First-principles data

With DFT (PBEsol), we obtain for the Pt_i defect in gallium monoarsenide (GaAs) (charge state q = 0) (remark: rough, as an atom is too loosely held to be harmonic) an on-site force constant of Pt (softest direction) of 1.5 eV/Å², an on-site force constant of Pt (intermediate direction) of 7.0 eV/Å² and an on-site force constant of Pt (stiffest direction) of 7.0 eV/Å².